We ran optB88-vdW on MgGa2Se4 in R3m, #160 and found that its density of states within about 0.4 eV of the Fermi energy is 0.376 states/eV per atom.
When Na2MgH4 in I4/mmm, #139 is calculated with DFT-PBEsol, the K_0 is 31 GPa.
We ran DFT-PBEsol on Ba2Ag4In3Ga in P-4m2, #115 (-1% [110] uniaxial strain) and found that its density of states within about 0.2 eV of the Fermi energy is 0.671 states/eV per atom, its ΔE vs. the undeformed cell is 0.200 meV per atom and its uniaxial stress (+ tensile, − compressive) is -0.220 GPa.
When V3GeN2 in P63/mmc is calculated with DFT-PBEsol, the calculated bandgap is 0.0 eV.
When MoPtAl in Cmmm, #65 is calculated with HISS+SOC (remark: doubtful: it relaxed to a cell whose proportions differ from the given one's by over 8%), the average volume per atom is 15 Å3/atom.
When ordered Zr0.5Ti0.5Pd in P4/mmm, #123 (-1.5% equibiaxial strain in (001), other strain components zero) is calculated with hybrid DFT (HSE06), the density of states within about 0.2 eV of the Fermi energy is 0.596 states/eV per atom and the mean carrier speed at the Fermi energy is 5.303 10⁵ m/s.
When ZrFe5B2 in Immm, #71 (ferromagnetic) is calculated with TM, the magnetic moment per atom is 1.2 μ_B/atom.
We ran LDA+SOC on Li2HfBr6 in P-31m, #162 and found that its m_h* (harmonic average over directions) is 0.812 m₀.